Computed values

[RPBE//rev-vdW-DF2] CH3CCHCCH3 adsorbed on Al-terminated θ-CuAl2(001) precovered with 10.9 O per nm², 1.46 nm² cell (remark: the same calculation in rev-vdW-DF2 missed its lab check on clean surfaces; the surface itself rearranges; the layer has a lower arrangement that the search missed; may include a further rebuilding of the surface): E_form using CH₄ gas and H₂ gas as references = 6.57 eV, ΔΔE_ads vs. clean surface (positive = weaker binding) = 0.96 eV